Simulation summary

PBE0-D3(BJ) run on gas-phase reaction InMe2(NEt2) → InMe(NEt2) + Me finished: reactant In-C distance to the leaving group = 2.150 angstrom, total bond order to the leaving ligand (Wiberg-Mayer analysis) = 0.86, relaxed force constant of the breaking bond = 193 N/m, total Bader charge of the departing ligand in the reactant complex = -0.38 e, non-ZPE-corrected dissociation energy to fragments in their unrelaxed geometries = 308 kJ/mol
LAK on r²SCAN geometries run on amorphous-phase Ga2O3, O atom (bonded to 4 Ga at 1.83 to 2.24 Å), melt-quench model no. 3, without defects (remark: such values missed their lab check; a learned potential made the glass) finished: ¹⁷O quadrupolar coupling constant C_Q = -3.99 MHz
ωB97M-V/SMD//B3LYP-D4 with no outer waters run on [Ge(C3H2O4)2(H2O)2] dissolved in water, octahedral, singlet, ligand bound by 4 carboxyl O; ligand, in any protonation state: malonate finished: lowest Ge–O(carboxyl) Wiberg bond index = 0.56, largest Wiberg bond index between Ge and a carboxyl O of the ligand = 0.58, Wiberg bond order between Ge and coordinated water = 0.41
CCSD(T)//PBE0-D3(BJ) run on gas-phase reaction SnF4 → SnF3 + F finished: bond dissociation energy at 298 K (as an enthalpy) = 450.0 kJ/mol
rev-vdW-DF2 run on reaction 1/2 [NiCl2]2(g) + 2 SiH2I2(g) → NiSi(s) + SiCl2(g) + 2 H2(g) + 2 I2(g) (remark: this method missed its lab check, putting depositions too far uphill) finished: reaction energy (electronic) = 0.41 eV, Gibbs free energy of reaction at 200 °C and 1 bar partial pressure of each gas = -0.91 eV, Gibbs free energy of reaction at 300 °C and 1 bar partial pressure of each gas = -1.16 eV, Gibbs free energy of reaction at 400 °C and 1 bar partial pressure of each gas = -1.41 eV
r²SCAN+rVV10 run on hydrogen-passivated Ge(100)-2×1 surface with one hydrogen atom on each dimer atom, etch step (*Ge)2(*GeH)GeH + MeOH(g) → (*Ge)2(*GeH)Ge(OCH3) + H2(g) (MeOH replacing H), computational cell spanning 1.28 nm² in the surface plane (remark: its k-points omit Γ, so the gap may be too wide) finished: lowest unoccupied energy level of the slab relative to vacuum after the reaction step and removal of any gaseous product = -3.62 eV
DFT (r2SCAN) run on amorphous-phase InGaZnO4, Ga atom (bonded to 5 O; 3.12 Å from the defect) at an O vacancy holding two H (charge +2; as one H on metal and a hydroxyl; the missing O was bonded to 2 Ga and 1 Zn; nearest metals Ga at 2.0 Å, Zn at 2.1 Å, Ga at 2.5 Å, Ga at 3.1 Å and In at 3.4 Å) (remark: such values missed their lab check; a learned potential made the glass) finished: ⁷¹Ga quadrupolar coupling constant C_Q = -12.8 MHz, quadrupole asymmetry parameter η = 0.45
r²SCAN-D4//PBE0-D3(BJ) run on gas-phase reaction MoHBr3 → MoBr2 + HBr (remark: not checked against measurements) finished: enthalpy change of the reaction at 298 K = 217.9 kJ/mol
r²SCAN+rVV10 run on initially bare α-Al2O3(0001) slab carrying 2.9 adsorbed HCl per nm², simulation cell with a 1.37 nm² cross-section parallel to the surface (remark: from a provisional projection) finished: ICOHP(Cl-Al), mean for added Cl bonded to 1 Al = -7.79 eV, mean Cl-Al bond order (ICOBI) for added Cl bonded to 1 Al = 0.92
vdW-DF2 run on AlH3(NMe3) adsorbed on bare Ir(111), molecularly adsorbed at 0.98 per nm² (remark: the same calculation in r2SCAN+rVV10 missed its lab check; at best metastable, as a reacted form is lower in r2SCAN+rVV10) finished: adsorption energy, negative when adsorption is favourable = -0.29 eV
r²SCAN with HSE06 band edges run on ZrO2 (P42/nmc, no. 137), Hf replacing Zr (HfZr), Δμ_i = 0 for all elements, relative to the elemental phases (remark: not checked against measurements) finished: midgap formation energy = -0.10 eV, preferred defect charge q with the electron chemical potential at mid-gap = 0.00 e
ωB97M-V//ωB97X-D3(BJ) run on gas-phase dissociation RhMe(CO)⁻ → Rh(CO)⁻ + CH3 (remark: not checked against measurements) finished: energy of dissociation at 0 K = 2.67 eV
RPBE on r²SCAN geometries run on Ti_W in a-WSi2, mean of the per-site values (remark: not checked against measurements; a learned potential made the glass) finished: substitutional defect formation energy (bulk Ti and bulk W reservoirs) = -0.96 eV
r²SCAN+rVV10 run on a free-standing (100) film of 6 cation layers cut from polar orthorhombic (Pca21) ZrO2, polar axis c, 1×2 cell, bare, doped with 1 La for Zr and 1 interstitial H per 51 Å² cell, dopants in the middle layers (remark: not checked against measurements) finished: mean effective co-ordination number of lanthanum = 6.8, mean La–ligand bond length = 2.399 angstrom, mean La Bader charge = 2.17 e, shortest La–H distance = 2.65 angstrom, mean change in the vectors of bonds distant from the dopant sites = 0.06 angstrom
B3LYP-D4/C-PCM run on third transition state in the aqueous cleavage of the Si-O bond of Si(CH3)(OH)2-OSiH3 (a cluster model of a low-k organosilicate) by HF with H3PO4, 3 further explicit waters, etchant at 1 mol/L, its parts already together, associative path; at this point: Si-O breaks finished: Si–O distance to the leaving group = 2.321 angstrom, imag. freq. (abs. value) = 118 1/cm
optB88-vdW//rev-vdW-DF2 run on CH3CN* + O* -> CH2CN* + OH* on W (110) (remark: not checked against measurements) finished: ΔE_rxn (species adsorbed separately) = 1.64 eV
r²SCAN ΔSCF on r²SCAN+rVV10 geometries run on (101)-oriented α-cristobalite SiO2 with a single-silanol surface concentration of 4.9 × 10¹⁴ cm⁻², Hf atom (in C2H7HfO3Zn; bonded to 3 O, and to 2 O of the surface) of the adsorbed product of the step Hf-O-H* + ZnEt2 → Hf-O-ZnEt* + C2H6 (earlier: HfCl4 binds at O-H and loses Cl as HCl, then H2O replaces the grafted group's Cl with OH, releasing HCl (three times)), surface coverage 0.61 nm⁻² (remark: its lab check passed, but had no case like this; its calibration, in a metal, may not carry over; the product may have lower forms; less sure for a transition metal in a compound) finished: Hf 4f7/2 binding energy (referenced to the vacuum level of the adsorbate-free surface, calibrated to one measured line) = 22.60 eV
PBEsol at r²SCAN's lattice run on 3C-SiC (F-43m), C on Si's site, 3C polytype, charge 0, Td symmetry, local vibrational mode: the 2nd highest of 2, 3-fold degenerate, in a phonon gap (remark: its lab check passed, but had no case like this) finished: harm. freq. = 709 1/cm
transition-state theory on rev-vdW-DF2//r²SCAN+rVV10 run on Cu (111), bare, 2,2,6,6-tetramethyl-3,5-heptanedione (enol) adsorbed, cell footprint 1.48 nm² (remark: this method missed its lab check on desorption) finished: activation energy for molecular desorption from the Arrhenius equation at 250 °C = 0.63 eV, log10[k_des,mol (s⁻¹)] at 150 °C = 9.6, log10[k_des,mol (s⁻¹)] at 250 °C = 11.1, log10[k_des,mol (s⁻¹)] at 350 °C = 12.0, log10[k_des,mol (s⁻¹)] at 450 °C = 12.7
RPBE//rev-vdW-DF2 run on reaction N2* → 2 N* on Si-terminated MnP-type RhSi(011) (axes b < a < c) (remark: a much lower path may exist) finished: E_a from the adsorbed reactant = 3.56 eV, apparent activation energy relative to the gas-phase reactant = 3.61 eV
transition-state theory on r²SCAN+rVV10 run on a-SiN:H with 20 at.% H (Si44N62H26 model), reaction Si-H + H2S → Si-SH + H2 of one molecule with one Si-H bond, one representative scissile bond of 1.48 Å, first coordination shells: 2 H and 2 N around the attacked Si, 1 Si around the leaving H (remark: not checked against measurements; the glass is a bond-switching model; other bonds change too; may be several orders of magnitude too high; no tunnelling or back reaction) finished: common logarithm of the rate per bond in s⁻¹ at sorption equilibrium with 1 bar of gas at 25 °C = -30.9
ωB97M-V/SMD//B3LYP-D4 with 12 explicit outer waters run on reaction [Si(C2HO4)(OH)3(H2O)] + C2H2O4 ⇌ [Si(C2O4)2(H2O)2] + 2 H2O in aqueous solution, ligand, in any protonation state: oxalate (remark: not checked against measurements, and ωB97M-V/SMD's mean absolute error on binding constants is 1.8 log units) finished: log K at 25 °C = 8.0, standard Gibbs free energy change for the reaction at 25 °C = -45.8 kJ/mol
DFT (r2SCAN) run on C at the coincidence interface of Ir(111) with O-terminated α-quartz SiO2(0001), most stable interstitial site, one solute atom per 0.83 nm², matched at 13:4 surface cells, rotated by 13.9°, SiO2 strained by -0.4% and -0.4% (remark: not checked against measurements; an idealized interface, with no sites tried inside the SiO2; the partner has distorted; an atom of the other material was displaced) finished: segregation energy relative to an interstitial site in bulk Ir (negative = favorable segregation) = -2.61 eV
LAK with a full core hole on r²SCAN geometries run on In-Ga-Zn oxide (amorphous, 5:1:3 metal atomic ratio), O atom (neighbours In at 2.07 Å (which has 6 O), Zn at 2.15 Å (5 O), In at 2.23 Å (6 O), In at 2.34 Å (6 O)), pristine, quenched model 2, 1 eV broadening, energies calibrated against the measured ZnO peak (remark: not checked against measurements; a learned potential made the glass) finished: O K-edge σ_abs at peak 1 of 2 = 0.92 Mb, σ_abs at O K-edge peak 2 of 2 = 0.65 Mb
RPBE//r²SCAN+rVV10 run on fluorinated wurtzite ZnO(10-10), with 11.9 F per nm², ligand transfer F* + GaCl3 → Cl* + GaFCl2, which hands Cl to a top Zn atom (originally bonded to 4 F and 1 O), 1.34 nm² cell (remark: not checked against measurements; a surface atom is also pulled from its site; other bonds change too; the product has a lower form; the surface is metastable, as it has a lower form) finished: ΔE_rxn (separated reactants → separated products) = 1.46 eV, desorption energy (E_des) of the gas-phase product = 1.23 eV
r²SCAN+rVV10//rev-vdW-DF2 run on reaction of adsorbed TiBr4 with adsorbed H to form adsorbed TiBr3 and adsorbed HBr on the Si-terminated (111) surface of TiSi2 in the C54 structure (remark: this method puts whole depositions too far uphill) finished: ΔE_rxn (species adsorbed separately) = 1.09 eV
r²SCAN molecular dynamics run on rearranged form of amorphous Si3N4 with NH2 and NH, one impact of a neutral 25 eV Ar atom, incident along the normal, aimed at a point 0.1 Å from the middle of the widest gap between the top atoms, on a line that passes 1.87 Å from H 2.1 Å below the top and 0.54 Å from N 3.1 Å below the top, slab at 0 K, depths below the host's highest atom, negative above it (remark: the total energy wasn't well conserved; one trajectory, not a mean; a learned potential made the glass) finished: potential energy change at 338.8 fs = 6.30 eV
DFT (r2SCAN) run on a stack of monoclinic HfO2(010) between Mo(110) electrodes, interface 1 (remark: one small model of the interface; the same calculation in HSE06 failed its lab check) finished: electron barrier height Φ_B,n at the electrode/oxide interface = 1.12 eV
DFT (r2SCAN) run on amorphous gallium zinc oxide (Ga:Zn = 5:1 in atomic ratio) with interstitial hydrogen, -1 charge state, H–Ga and H–Zn bond lengths 1.55 and 2.23 Å, shortest H···O distance 2.51 Å (remark: a learned potential made the glass; this method's wavenumbers just missed their lab check) finished: harmonic ν_max of H = 1980 1/cm, Bader charge of H = -0.42 e
DFT (r2SCAN) run on N on O's site in amorphous In-Ga oxide (In:Ga = 3:1), at an O site originally bonded to Ga at 1.93 Å, In at 2.14 Å, In at 2.16 Å, In at 2.27 Å (remark: a learned potential made the glass; not checked against measurements, and a related check on crystals missed; a single hole may be bound too weakly; one site in one model) finished: (0/+) defect level below the bottom of the conduction band = 0.25 eV, (−/0) defect level below the bottom of the conduction band = 0.70 eV, (0/+) defect level above the top of the valence band = 1.07 eV, (−/0) defect level above the top of the valence band = 0.62 eV
scalar-relativistic PBE0 run on two-atom system of uncharged S and Sn in free space, collision: head-on, energy: CM frame, electronic state: lowest found (remark: not checked against measurements) finished: distance of closest approach at 1 eV = 1.709 angstrom, distance of closest approach at 3 eV = 1.657 angstrom, distance of closest approach at 10 eV = 1.530 angstrom, distance of closest approach at 30 eV = 1.334 angstrom, distance of closest approach at 100 eV = 1.052 angstrom, distance of closest approach at 300 eV = 0.808 angstrom
hybrid DFT (HSE06) run on baddeleyite-type HfO2, P replacing O (PO), 4e site, 3 Hf + 1 O neighbors, mean distance 2.19 Å (remark: a further charge may be stable; not checked against measurements) finished: maximum stable charge state, q_max = 5 e, lowest thermodynamically stable charge state = -1 e